Calculated properties

PBEsol predicts that CoRhAs2S2 (P21) has a max. Γ phonon freq. (computed cell) of 389.1 cm-1, a median photon energy hν for optical transitions of 2.845 eV and a mixing enthalpy with respect to P213 RhAsS and P213 CoAsS of 15.44 meV per atom.
PBEsol gives Bi1 K4 Na2 P1 (Amm2, #38) an a-axis length of 10.64 angstrom, a lattice parameter b of 5.454 angstrom, a c lattice constant of 9.436 angstrom, a density of 2.683 g cm⁻³, an avg. NN distance r_NN of 3.255 angstrom and an average distance from Bi to its 3 nearest neighbors of 3.147 angstrom.
rev-vdW-DF2 predicts that Cl1 F1 Hf1 O6 P2 (P3m1, #156) (remark: doubtful) has a hole effective mass (harmonic mean over directions) of 2.709 mₑ.
r2SCAN predicts that Zr2PdS6 (P-1) has a hole effective mass (harmonic mean over directions) of 0.676 mₑ.
r2SCAN gives the Bi_Ga defect in Ga2 Se2 Te1 (I41md, #109) (substituted fraction x = 1/16) a ΔE_sub of 1.67 eV.
TM gives Ag2 Ge3 Rh1 Sc3 (Amm2, #38) (remark: doubtful: it includes the strain energy of another functional's geometry) an E_form of -0.74 eV per atom.
r2SCAN predicts that Cl10 Cs1 Rb3 Tl2 (Pmm2, #25) has a V/N of 34.9 Å3/atom.
PBEsol predicts that the neutral Va_As defect (site 1 of 3) in As4 Au1 Cu3 La2 (P-4m2, #115) (40-atom simulation cell, with respect to the elemental phases) has a ΔE_f of 0.76 eV.
HSE06 predicts that the (100) surface of BaPt2Zn2 (I4/mmm) (6.5 Å film) (remark: doubtful) has an electronic density of states near the Fermi level (within about 0.2 eV) of 0.241 states/eV per atom.
r2SCAN predicts that F6 Fe1 Nb1 (Fm-3m, #225) (remark: doubtful: the run may have ended in a false, metastable or unconverged electronic or spin state) has an electronic density of states near the Fermi level (within about 0.4 eV) of 0.567 states/eV per atom and a spin polarisation in the vicinity of the Fermi level of -100 %.
PBEsol predicts that a Cd1 Se2 Te3 Zn4(010) slab (Cm, #8) (6.3 Å thick layer) has a theoretical lowest direct band-gap energy E_dir of 1.700 eV.
SCAN predicts that Ba2 Se1 Te1 (Pmmn, #59) has an E_form of -2.18 eV per atom.
r2SCAN predicts that In substituting for Zn in LiNbO3-type ZnTiO3 (R3c) (1 in 8) has a total spin moment per cell of 1 μ_B and a max. atomic spin moment m_s of 0.126 μ_B.
r²SCAN+rVV10 gives the (001) surface of TiMnO4 (P2/c) (9.7 Å film) (remark: not the ground state) a total magnetic moment per atom of 0.50 μ_B/atom.
HSE06 predicts that the neutral Va_Li defect in Al1 Hf1 Li1 Pt1 (F-43m, #216) (32 atoms/cell) has a theoretical maximum bandgap in the neighbourhood of the Fermi energy of 1.646 eV and a theoretical E_LUMO − E_HOMO of 0.000 eV.
SOGGA gives a two-dimensional (2D) nanosheet of F2 Mn1 S6 (C2/m, #12) (number of layers: 1) (remark: not the ground state) an ionization potential of 4.74 eV.
rMS-RPBEl predicts that the neutral H_i defect in cubic potassium trifluorocuprate(II) (40 atoms/cell) has an electronic density of states near the Fermi level (within about 0.4 eV) of 0.345 states/eV per atom.
HISS predicts that elemental ruthenium (Ru) (R-3m, #166) has a theoretical band gap of 0.00 eV. In the lab, Ru (phase not stated) shows a band gap of 0 eV (a metal, no gap).
PBEsol predicts that PtPdAgAl (P4mm) has an electronic density of states near the Fermi level (within about 0.4 eV) of 0.265 states/eV per atom.
PET-MAD-S 1.6 (machine-learned potential) predicts that the Li_Pt defect in L12 Pt3Al (substituted fraction x = 1/24) has a ΔE_sub of -0.50 eV.
HSEsol predicts that an Ag4 Ti1(100) slab (I4/m, #87) (6.4 Å thick layer) has an electronic density of states near the Fermi level (within about 0.2 eV) of 0.632 states/eV per atom.
SevenNet-0 (machine-learned potential) predicts that Ag2 Ba4 O1 (P21/m, #11) has a V/N of 43.2 Å3/atom.
r2SCAN predicts that Mo3Al8 (C2/m) has an a-axis length of 9.173 angstrom, a lattice parameter b of 3.633 angstrom and a c lattice constant of 10.03 angstrom.
HISS predicts that the (11-20) surface of trizirconium tetranitride (Zr3N4) (R-3m, #166) (3.4 Å thick layer) has an electron affinity χ of 2.39 eV.